formula	symmetry	functional	√⟨u²⟩ per Cartesian component for Ag at 298 K [angstrom]	√⟨u²⟩ per Cartesian component for Be at 298 K [angstrom]	√⟨u²⟩ per Cartesian component for Sn at 298 K [angstrom]	√⟨u²⟩ per Cartesian component for S at 298 K [angstrom]
Ag₂BeSnS₄	I4̄, no. 82	r2SCAN	0.165	0.113	0.101	0.112